At the DFT (r2SCAN) level, N_O in amorphous In-Ga-Zn-O (In:Ga:Zn = 1:2:1) (q = 0, d(N–Ga) = 1.91 Å, d(N–Zn) = 1.97, 2.00 Å) (remark: a learned potential made the glass) shows a Bader charge of that N of -1.18 e.
According to DFT (r2SCAN), N on O's site in amorphous In-Ga-Zn oxide (In:Ga:Zn = 10:1:1) (charge 0, with N bonded to Ga at 1.89 Å, Ga at 1.89 Å, Zn at 1.91 Å) (remark: a learned potential made the glass) has a Bader charge of that N of -1.17 e.
According to DFT (r2SCAN), N on O's site in amorphous In-Ga-Zn oxide (In:Ga:Zn = 4:1:1) (charge 0, with N bonded to Ga at 1.95 Å, Zn at 1.99 Å, In at 2.18 Å) (remark: a learned potential made the glass) has a Bader charge of that N of -1.16 e.
According to DFT (r2SCAN), the N dopant at the O site of amorphous In-Ga-O with cation ratio In:Ga = 2:1 (q = 0, d(N–Ga) = 1.91 Å, d(N–In) = 2.11, 2.14 Å) (remark: a learned potential made the glass) has a Bader charge of that N of -1.12 e.
According to DFT (r2SCAN), nitrogen incorporated in place of oxygen in the amorphous Ga2O3 network (defect charge state 0, N forming 1.87, 1.94 and 1.95 Å bonds with Ga) (remark: a learned potential made the glass) has a Bader charge of that N of -1.16 e.
At the DFT (r2SCAN) level, N on O's site in amorphous Ga-Zn oxide (Ga:Zn = 5:1) (charge 0, with N bonded to Ga at 1.83 Å, Ga at 1.91 Å, Ga at 1.92 Å) (remark: a learned potential made the glass) shows a Bader charge of that N of -1.16 e.
At the DFT (r2SCAN) level, N_O in amorphous In-Ga-Zn-O (In:Ga:Zn = 2:2:1) (defect charge state 0, N forming 2.07, 2.08 and 2.13 Å bonds with In) (remark: a learned potential made the glass) shows a Bader charge of that N of -1.12 e.
According to DFT (r2SCAN), the N dopant at the O site of amorphous In-Zn-O with cation ratio In:Zn = 1:2 (charge 0, with N bonded to Zn at 1.92 Å, Zn at 2.01 Å, Zn at 2.14 Å, In at 2.26 Å) (remark: a learned potential made the glass) has a Bader charge of that N of -1.19 e.